DFT results

formula, space group, method, result
orthorhombic Zr₂Te, Pnma, DFT-r2SCAN, bulk modulus B 111 GPa
orthorhombic PbMgF₄, Cmc2₁, DFT-HSE06, calculated Eg^dir 6.49 eV
two-layer pseudowollastonite (calcium metasilicate), -, DD-r²SCANH, calculated band-gap energy 8.7 eV
orthorhombic TbMn₄Si₂, Cmmm, DFT-r2SCAN, average energy of a set of vacancies 1.95 eV
orthorhombic K₂LiFeO₃, Cmme, r²SCAN+U, V/N 15 Å^3/atom
tetragonal Ba₄Bi₂O, I4/mmm, r²SCAN+rVV10, density ρ 6.32 g/cm³; E_hull (compound itself excluded from the hull) -56 meV per atom; atomisation energy per atom 4.12 eV atom⁻¹
orthorhombic HgBe₂S₃, Fdd2, DFT-HSE06, calculated band-gap energy 3.3 eV
monoclinic Ag₈Hg₃Ge₄RuTe₈S₈, C2, r²SCAN+rVV10, modulus of rigidity (G) 14 GPa; elastic modulus 37 GPa